Calculated properties

At the r²SCAN level, Hg2CdS3 (Imm2) (temperature: 300) shows a κ<sub>L</sub> along c at 300 K (r2SCAN-BTE) of 0.74 W/m·K.